{"compound": "O diffusion along the Σ5(310)[001] STGB in fcc Rh", "method": "RPBE", "remark": "the same calculation in r2SCAN missed its lab check", "segregation energy from its most stable site in bulk Rh (negative if bound) [eV]": -1.26}